Mn_{Zr} in monoclinic ZrO2 (charge -2, spin 5/2, about C1 symmetry, nucleus: Zr with 7 O at 1.97 to 2.33 Å, 3.85 Å from the atom with the most spin) was studied in DD-PBE0 on HSE06 geometries (remark: hardly checked against measurements for such a metal; the isotropic part lacks core polarization), where its ⁹¹Zr dipolar hyperfine term T (A∥ = a_iso + 2T) equals -0.19 MHz.